Calculated properties

We ran rev-vdW-DF2 on Al(CH₃)F₂ on the mixed aluminum/ruthenium-terminated RuAl (110) surface and found that its d_max(Al-F) within the adsorbate is 1.81 angstrom.